- C12H4N2O2 (P-1): HISS calculated band gap 1.09 eV
- CH2As4 (P1): HSE12s calculated min. direct gap 1.730 eV, hole conductivity effective mass (directional harmonic mean) 0.843 m_e
- PdCu2Si (Amm2): RPA@r2SCAN ΔE_f -0.19 eV/atom
- BaBi2Sc2O7 (R32): DFT (PBEsol) calculated band gap 3.50 eV
- C8H32N4O16P4 (I-4), at 4 GPa: TASK calculated min. direct gap 8.287 eV
- GeC (P-4m2): MS2 (remark: doubtful: it relaxed to a cell whose proportions differ from the given one's by over 8%) volume per atom 12.2 Å³ per atom
- UHg2 (P6/mmm): DFT (LDA) (remark: without LO-TO splitting) top zone-centre optical mode 124 cm-1
- AgSc4AlSe8 (P-42m), -2.4% uniaxial strain along [100]: hybrid DFT (HSE06) calculated band gap 2.56 eV
- Zr4PbSiN2 (P2/m), on the lattice of Ti4PbSiN2: DFT (PBEsol) Debye temperature (elastic) 380.6 K
- PtPdNi6Si4 (Pm): PET-OMat-S (machine-learned potential) ΔE_f -0.55 eV/atom
- Ag5Te2Se (C2/c), +1.2% biaxial strain in the (001) plane: DFT (r2SCAN) d_max from Te to its first coordination shell 3.036 angstrom, out-of-plane strain normal to (001) -0.769 %
- YPdGa (P-62m), -2.4% biaxial strain in the (0001) plane: DFT (r2SCAN) calculated band gap 0.00 eV
- orthorhombic MnCoSi (Pnma), +2% uniaxial strain along [010], other dimensions held: MACE-MPA-0 (machine-learned potential) energy difference ΔE with respect to the unstrained lattice 3.151 meV atom⁻¹, uniaxial tensile stress (negative in compression) 4.170 GPa
- Al3Sb2As (Cmcm), -2.4% uniaxial strain along [001]: DFT (r2SCAN) d_max from As to its first coordination shell 2.758 angstrom, mean transverse normal strain 0.716 %
- LiO2F (P42/ncm): SevenNet-l3i5+D3(BJ) (machine-learned potential) (remark: without LO-TO splitting) top zone-centre optical mode 701 cm-1
- Al5P2AsSb2 (Imm2): DFT (PBEsol) volume per atom 24.2 Å³ per atom